DFT results

formula & system & method & remark & ⁶⁷Zn NMR quadrupolar coupling parameter C_Q [MHz] \\
\hline
amorphous InGaZnO$_{4}$ cooled from the melt at 3 K/ps & Zn atom (bonded to 4 O; 2.43 Å from the defect) at interstitial H (charge +1; as a hydroxyl; nearest metals Zn at 2.4 Å, In at 2.6 Å, In at 2.7 Å, In at 2.8 Å and In at 2.8 Å) & HSE06 on r2SCAN geometries & such values missed their lab check; a learned potential made the glass & 28.1 \\